First-principles data

With PBEsol, we obtain for a slab model of the (100) surface of strontium copper zinc germanide (SrCuZnGe2) (film thickness ~9 Å, plane indexed on the ordered lattice, Ag replacing the outermost Zn atoms) an electronic DOS in a window of about ±0.2 eV centered on the Fermi energy of 0.561 states/eV per atom.